Simulation summary

At the r2SCAN meta-GGA level, ordered Ta1.5Nb0.5Ru [Cmmm, No. 65] shows a real part of the relative permittivity at 633 nm of 9.9 and an imaginary dielectric function ε2(633 nm) of 38.

According to r2SCAN meta-GGA, Sr5Ge2As [I4/mcm, No. 140] has a principal component of the electric field gradient at the germanium site of 13.3 ×10²¹ V/m², an EFG asymmetry (Ge) of 0.26, a size of the Ge NMR quadrupolar coupling CQ of 62.8 MHz, a position of the highest-frequency peak in the germanium NQR spectrum of 10.4 MHz, a principal component of the electric field gradient at the arsenic site of 2.89 ×10²¹ V/m² and an EFG asymmetry (As) of 0.00.

At the r2SCAN meta-GGA level, Ca2MgPd4As3 [P-4m2] shows a mean Bader effective charge QB of Ca of 1.44 e, a mean Bader effective charge QB of Mg of 1.57 e, a mean Bader effective charge QB of Pd of -0.67 e and a mean Bader effective charge QB of As of -0.58 e.

According to r2SCAN meta-GGA, V12Zn3Al [Pmmm, No. 47] has a mean Bader effective charge QB of V of 0.31 e, a mean Bader effective charge QB of Zn of -1.10 e and a mean Bader effective charge QB of Al of -0.46 e.

At the r2SCAN meta-GGA level, GaPuO4(OH)2 [P-1, No. 2] shows a minimum O–H interatomic distance of 0.97 Å, a minimum Pu–O interatomic distance of 1.87 Å and a minimum Ga–O interatomic distance of 1.89 Å.

According to r2SCAN+rVV10, K3CeNp2Te6 [C2/m, No. 12] has an atomic volume of 37.1 Å3/atom.

At the r2SCAN meta-GGA level, Ir3Ge [I4/mcm, No. 140] shows a heat of formation of -0.10 eV per atom.

According to r2SCAN meta-GGA, TiCoPdSn [F-43m] has a magnitude of ms(Co) with SOC of 1.64 μB.